First-principles data

Formula & Symmetry & Case & Functional & Remark & Result \\
\hline
alpha-GeSe & - & Er on Ge's site, with chemical potentials relative to the elements of 0 eV for Er and 0 eV for Ge & r2SCAN+rVV10 with HSE06 band edges + a hydrogenic model with r2SCAN's band mass & the guest's 4f shell is frozen; not checked against measurements & formation energy (charge 0, Fermi level at VBM) -2.86 eV \\
gas-phase formation of SiH$_{4}$ and HBr from SiH$_{3}$Br and H$_{2}$ by protonolysis & - & - & PW6B95-D3(BJ)//ωB97X-D3(BJ) & - & enthalpy of reaction at 298 K 73.3 kJ/mol \\
non-crystalline SiO$_{2}$ with 4.1 surface OH per nm² & - & reaction O-H* + O-GeF3* → (O)2GeF2* + HF (later ligand exchange; following O-H* + GeF4 → O-GeF3* + HF; the grafted Ge is bonded to one O and one OH of the surface), lateral cell area of 1.45 nm² & transition-state theory on HSE06-D3(BJ)//r2SCAN+rVV10 & r2SCAN+rVV10 missed its lab check on barriers; one patch of a glass that a learned potential made & log k (base 10, s⁻¹), 100 °C 1.0; log k (base 10, s⁻¹), 200 °C 3.4; log k (base 10, s⁻¹), 300 °C 5.0; log k (base 10, s⁻¹), 400 °C 6.1 \\
polar orthorhombic (Pca21) HfO2 with Lu on 6.25% of the cation sites and compensating vacancies on 1.56% of the O sites & - & (111) film at +2% biaxial strain, one quasi-random Hf30Lu2O63 cell, single domain, axis 1 the long one and 3 along the polarization as counted from fluorite & r2SCAN+rVV10 & not checked against measurements & e$_{33}$ -1.26 C/m2; e$_{31}$ -2.26 C/m2; e$_{32}$ -1.60 C/m2; e$_{15}$ -0.36 C/m2; e$_{24}$ 0.63 C/m2 \\
anatase titanium(IV) oxide & I4$_{1}$/amd & aluminum-fluorine pair (Al$_{\mathrm{Ti}}$–F$_{\mathrm{O}}$), charge +1, spin 1/2, about C1 symmetry, nucleus: Al with 5 O at 1.84 to 1.94 Å and 1 F at 1.90 Å, part of the defect, 1.94 Å from the atom with the most spin & PBEsol on HSE06 geometries & a lower, rearranged state exists; the isotropic part lacks core polarization & isotropic ²⁷Al HFCC -16.1 MHz; axial part b of the aluminum-27 hyperfine interaction (A∥ = A$_{iso}$ + 2b) 0.83 MHz \\
hydroxylated β-Ga2O3(010), with 5.8 terminal OH and 5.8 bridging OH per nm² & - & reaction O-SnCl3* + H2O → O-SnCl2(OH)* + HCl (co-reactant's ligand exchange; following O-H* + SnCl4 → O-SnCl3* + HCl; the grafted Sn is bonded to one O and two OH of the surface), 1.37 nm² cell & ωB97M-V//r2SCAN+rVV10 & r2SCAN+rVV10 missed its lab check on barriers; a higher saddle may lie on the way; the barrier may be largely the molecule's release from another site; the products lie above the transition state; the saddle covers only part of the step & activation barrier relative to the adsorbed state 1.23 eV; transition-state energy relative to the separated reactants 0.35 eV; maximum uphill energy along the full pathway through desorption, from any state to any later one 1.51 eV \\
gaseous Sn(NHMe)(NEtMe) & - & name: (ethylmethylamido)(methylamido)tin & binary-encounter-Bethe (BEB) theory on G0W0 levels//ωB97X-D3(BJ) & not checked against measurements & electron-impact TICS at 50 eV 21.3 Å²; electron-impact TICS at 70 eV 22.1 Å²; electron-impact TICS at 100 eV 21.1 Å²; electron-impact TICS at 200 eV 16.4 Å²; electron-impact TICS at 500 eV 9.44 Å²; electron-impact TICS at 1000 eV 5.68 Å² \\
step in which adsorbed TiCl$_{4}$ and adsorbed SiH$_{3}$ react to give adsorbed TiCl$_{3}$ and adsorbed SiH$_{3}$Cl on Si/Ti-terminated Ti$_{5}$Si$_{3}$(0001) & - & - & r2SCAN+rVV10//rev-vdW-DF2 & the same calculation in rev-vdW-DF2 missed its lab check; run without spin, with rev-vdW-DF2's change with spin added; the program warned about an electronic state; a much lower path may exist; only an estimate, as no saddle converged; further bonds break past the saddle & E$_{TS}$ − E$_{IS}$, with the reactants adsorbed separately as the initial state 3.31 eV \\
polar orthorhombic (Pca21) Hf0.5Zr0.5O2 with Y on 6.25% of the cation sites and Ta on 6.25% of the cation sites & - & (001) film at 0% biaxial strain, one quasi-random Hf14Zr14Y2Ta2O64 cell, uniform polarization reversal with the polar and spacer layers swapping roles & HSE06 on r2SCAN+rVV10 geometries & not checked against measurements & activation barrier for ferroelectric switching 50.6 meV per formula unit \\
diamond (carbon) & - & substitutional iron (Fe$_{\mathrm{C}}$), charge +1, spin 1/2, about D2d symmetry, nucleus: C with 4 C at 1.53 to 1.54 Å, 3.91 Å from the atom with the most spin, mean of 8 alike & DD-PBE0 on HSE06 geometries & - & carbon-13 contact hyperfine coupling -1.67 MHz; ¹³C anisotropic hyperfine parameter b (A∥ = a + 2b) -0.23 MHz; spin-up minus spin-down electron count in the atom's Voronoi cell -0.003 electrons \\
Al(CH3)2Cl adsorbed on Al-terminated γ-TiAl(110) precovered with 3.7 CH3CH(CH3)O per nm² & - & lateral cell area: 1.37 nm² & optB88-vdW//rev-vdW-DF2 & the same calculation in rev-vdW-DF2 missed its lab check on clean surfaces; an adsorbed state may be short-lived; the search may have missed a lower arrangement of the layer; it binds differently on the clean surface & ΔΔE_ads vs. clean surface (positive = weaker binding) 0.65 eV \\
hydroxylated wurtzite-phase ZnO(10-10) carrying 3.0 terminal and 3.0 bridging OH with 3.0 co-adsorbed H$_{2}$O per nm² & - & C atom (in C2H5S; bonded to 3 H and C) of reacted EtSH (split into C2H5S (on Zn) and H2O (with OH from the slab, with no bond to the surface)), adsorbate coverage of 0.75 per nm² & HSE06 ΔSCF on r2SCAN+rVV10 geometries & not checked against measurements; other products may be lower & shift in carbon 1s binding energy from that of C bonded to 3 H and C in ethyl mercaptan vapor -1.60 eV \\
clean Cu(100) surface & - & surface Cu atom (bonded to 8 Cu, and to C and Ru of the adsorbate; 0.1 Å above the adsorbate-free surface's top heavy atom) beside intact adsorbed Ru(EtCp)2, adsorbate coverage of 0.99 per nm² & PBEsol ΔSCF on r2SCAN+rVV10 geometries & its lab check passed, but had no case like this; partly dissociated, with a bond stretched by over 18% & Cu 2p3/2 binding energy (referenced to the Fermi level, calibrated to one measured line) 932.83 eV; E$_{B}$(Cu 2p3/2) − E$_{B}$(substrate Cu 2p3/2) 0.02 eV \\
wurtzite GaN with Sr on 12.5% of the cation sites and Zr on 12.5% of the cation sites & - & stress-free, one quasi-random Ga36Sr6Zr6N48 cell, uniform polarization reversal through the layered hexagonal structure & DFT (LDA) & not checked against measurements & activation barrier for ferroelectric switching 308.8 meV per formula unit; end-point energy difference of the switching path (final minus initial) at fixed dopant arrangement -5.3 meV per formula unit; spontaneous polarisation along c, taken as half the switched charge 119.9 μC/cm2 \\
2H-WS2 & P63/mmc & Nb on W's site next to a vacancy of W, 2H polytype, at the measured lattice, charge -1, atom: Nb with 6 S at 2.40 to 2.47 Å and 1 W at 3.04 Å, part of the defect & r2SCAN ΔSCF & such values missed their lab check, which had only other elements & ΔE$_{B}$(Nb 3d) relative to Nb_W (q = -1) 0.37 eV; Nb 3d BE shift due to initial-state effects, relative to the Nb-on-W defect at q = -1 0.37 eV; final-state screening term in ΔE$_{B}$(Nb 3d) relative to Nb_W(q = -1) 0.00 eV \\
one Nb atom on an otherwise adsorbate-free monoclinic HfO$_{2}$(-111) slab & - & unreacted with the surface & DFT-PBEsol & the same calculation in r2SCAN+rVV10 missed its lab check; rests on an intact structure that is metastable against reacting with the surface; the program warned about an electronic state & E$_{b}$ = E$_{slab}$ + E$_{atom}$ − E$_{slab}$+atom 3.11 eV \\